First-principles data

When GaN (P63mc) is measured, the electron affinity is 4.1 eV. Calculations on the (110) surface of zinc-blende GaN [F-43m] (14.6 Å film) with PBEsol yield a CBM depth below vacuum of 4.26 eV. Calculations on monoclinic BiS2Se2Ta [No. 8] with LDA yield a density of states within about 0.2 eV of the Fermi energy of 0.273 states/eV per atom.